{"formula": "W_Si at the coherent C54-TiSi2(001)/O-terminated SiO2(0001) (α-quartz) interface", "case": "one solute atom per 0.59 nm², matched at 1:1 surface cells, rotated by 0.1°, SiO2 strained by -2.9% and -3.4%, with a the shortest axis and c the longest", "xc": "DFT-PBEsol", "remark": "the same calculation in r2SCAN missed its lab check; an idealized interface, with no sites tried inside the SiO2; may depend strongly on the coverage; the conductor would break within itself first; the fracture surfaces are metastable; the bare oxygen-rich face may have a lower form", "Rice-Wang embrittlement energy per solute atom, signed negative for embrittlers and positive for cohesion enhancers, solute ending up on the TiSi2 fracture surface [eV]": -0.60}
{"formula": "surface reaction SiH2Cl2_ad → SiHCl2_ad + H_ad on Si-terminated TaSi2(10-12) in the presence of 6.5 coadsorbed I per nm²", "case": "1.53 nm² of surface per periodic cell", "xc": "RPBE//rev-vdW-DF2", "remark": "not checked against measurements; the surface itself rearranges; an adsorbed state may be short-lived; it may split as it lands; the layer rearranges into a higher form than its reference, and a lower one may exist; the search may have missed a lower arrangement of the layer", "reaction energy at infinite separation of the adsorbed species [eV]": 1.62}
{"formula": "monoclinic hafnia", "case": "lanthanum–niobium defect pair (La_Hf–Nb_Hf), q = -1, S = 1/2, approximately C1 symmetry", "xc": "PBEsol on HSE06 geometries", "total spin population on the Hf atoms [electrons]": 0.09, "total spin population on the La atoms [electrons]": 0.00, "total spin population on the Nb atoms [electrons]": 0.67, "total spin population on the O atoms [electrons]": 0.24}
{"formula": "diffusion of the interstitial Cu along the Σ5 (210)[001] symmetric tilt grain boundary in rock-salt ZrN", "xc": "DFT-r2SCAN", "remark": "not checked against measurements", "segregation energy referenced to the identical defect in bulk ZrN (negative values favor segregation) [eV]": -7.55}
{"formula": "H/Ge(111) at a coverage of one H on every top-layer Ge atom", "case": "etch step (*Ge)2GeF2 + HF(g) + HF(g) → (*Ge)GeF3 + *GeH + HF(g) (HF breaking the Ge-Ge back bond, with a second HF as the proton's relay; once the site has reacted with 1 HF), computational cell spanning 1.25 nm² in the surface plane", "xc": "r²SCAN+rVV10", "remark": "not checked against measurements", "combined adsorption energy E_ads of both molecules in the pre-reaction complex (negative if favourable) [eV]": -1.00, "overall reaction energy (isolated reactants to isolated products) [eV]": -0.10, "final-state energy relative to the separated reactants (products still adsorbed) [eV]": -0.44, "desorption energy E_des of the volatile product [eV]": 0.35}
{"formula": "CH2CH(ad) → C2H2(ad) + H(ad) on Al/Rh-terminated RhAl(110) precovered with 15.8 × 10¹⁴ Al atoms/cm²", "case": "1.01 nm² of surface per periodic cell", "xc": "r²SCAN+rVV10//rev-vdW-DF2", "remark": "the same calculation in rev-vdW-DF2 missed its lab check on clean surfaces' barriers; the surface itself rearranges", "activation barrier relative to the adsorbed reactant [eV]": 0.90, "reverse activation energy relative to the separately adsorbed products [eV]": 0.61}
{"formula": "amorphous 1:2:1 indium-gallium-zinc oxide", "case": "O atom (bonded to 2 Ga and 1 Zn; 3.17 Å from the defect) at an O vacancy (charge 0; the missing O was bonded to 1 In and 2 Ga; nearest metals Ga at 1.6 Å, Ga at 1.6 Å, In at 2.9 Å, Ga at 3.1 Å and Zn at 3.1 Å)", "xc": "DFT-r2SCAN", "remark": "such values missed their lab check; a learned potential made the glass", "¹⁷O QCC (C_Q) [MHz]": -4.83, "EFG asymmetry parameter η": 0.84}
{"formula": "surface reaction HCOOH_ads → CHOH_ads + O_ads on Mo(110) with 4.5 × 10¹⁴ cm⁻² of preadsorbed N(CH3)2", "case": "1.12 nm² of surface per periodic cell", "xc": "r²SCAN+rVV10//rev-vdW-DF2", "remark": "the same calculation in rev-vdW-DF2 missed its lab check on clean surfaces' barriers; the layer rearranges into a higher form than its reference, and a lower one may exist; any barrier to entering the layer is left out", "Ea,app (from the gas-phase reactant) [eV]": -0.87}
{"formula": "vanadium disilicide (VSi2)", "sg": "P6222, No. 180", "case": "randomly located oxygen interstitial defects (O_i), 12.2 for every 100 sites of the host lattice, starting from ferromagnetic order", "xc": "r²SCAN on PBEsol geometries", "remark": "the interstitials may not be on their most stable site; this functional tends to overestimate metals' moments", "electronic density of states at the Fermi energy, N(EF) [states/(eV atom)]": 0.36}
{"formula": "surface decomposition of AlI3* to AlI2* + I* on the Al termination of NiAl(100)", "xc": "rev-vdW-DF2", "remark": "this method missed its lab check; it probably has a faster way to split", "activation barrier relative to the adsorbed reactant [eV]": 0.11, "Ea,app (from the gas-phase reactant) [eV]": -3.03}
{"formula": "surface reaction IrCl(CO)3_ads → Ir(CO)3_ads + Cl_ads on Ir(111) with 3.9 × 10¹⁴ cm⁻² of preadsorbed C2H5", "case": "1.03 nm² of surface per periodic cell", "xc": "RPBE//rev-vdW-DF2", "remark": "the layer rearranges into a higher form than its reference, and a lower one may exist; an adsorbed state may be short-lived; it may split as it lands; the saddle has no imaginary mode on a rigid slab; the reactant is unbound in this method, so this means little", "activation barrier relative to the adsorbed reactant [eV]": 0.16}
{"formula": "wurtzite AlN", "sg": "P63mc", "case": "Fe on Al's site, charge -1, spin 2, about Cs symmetry", "xc": "PBEsol on HSE06 geometries", "remark": "not a gapped ground state in this method", "total spin population on the Al atoms [electrons]": 0.13, "total spin population on the Fe atoms [electrons]": 3.38, "total spin population on the N atoms [electrons]": 0.49}
{"formula": "amorphous InGaZnO4", "case": "In atom (bonded to 5 O; 3.45 Å from the defect) at an O vacancy with one H 2.1 Å away (charge -1; as H on metal; the missing O was bonded to 1 Ga and 2 Zn; the metals nearest to the vacant site are Zn at 1.4 Å, Ga at 1.6 Å, Zn at 2.8 Å, Zn at 3.4 Å and Zn at 3.6 Å)", "xc": "HSE06 on r²SCAN geometries", "remark": "such values missed their lab check, which had only other elements; a learned potential made the glass; metals trap two of the electrons, and in HSE06 such forms are almost never as stable as charge +1", "¹¹⁵In nuclear quadrupole coupling constant (C_Q) [MHz]": -214}
{"formula": "amorphous In-Zn mixed oxide with a molar In-to-Zn ratio of 2:1", "case": "O atom (bonded to 4 In; to 3 In without the defect; 3.56 Å from the defect) at interstitial H (charge +1; as a hydroxyl; nearest metals In at 2.6 Å, In at 2.7 Å, In at 2.8 Å, In at 2.9 Å and In at 3.0 Å)", "xc": "DFT-r2SCAN", "remark": "not checked against measurements; a learned potential made the glass; without the cell's charged background, about 0.2 eV higher per unit of positive charge; with the core hole its sign may differ", "O 1s binding energy shift in the initial-state approximation, relative to the O mean in the pristine film [eV]": 0.07, "initial-state contribution to the O 1s binding energy shift, referenced to the same atom with no defect present [eV]": 0.28}
{"formula": "monoclinic ZrO2", "sg": "P21/c", "case": "C on O's site, on the O site with 4 Zr neighbours at a mean 2.21 Å, net spin 0 μB at charge 0 and 1 μB at charge -1, in a metastable form at charge 0", "xc": "HISS", "remark": "one charge is never the lowest (negative U)", "offset ΔQ of the potential energy curve minima for charge states 0 and -1 [amu^½ Å]": 5.98, "maximum ionic displacement between the 0 and -1 charge states [Å]": 0.96}
{"formula": "otherwise H-covered cubic SiC(001)-2×1 (3C polytype)", "case": "reaction SiCl2(g) + CH3* → CH2(SiHCl2)* (insertion in a surface bond) at a surface Si atom, neighbouring Si atom carrying H, lateral cell area 1.52 nm²", "xc": "r²SCAN+rVV10", "TS distance between the Si and C atoms that become bonded [Å]": 2.26, "TS distance between the Si and H atoms that become bonded [Å]": 1.49, "d(C–H) at the TS (bond cleaved) [Å]": 1.66, "lower bound on the imaginary frequency of the transition state [cm-1]": 1249}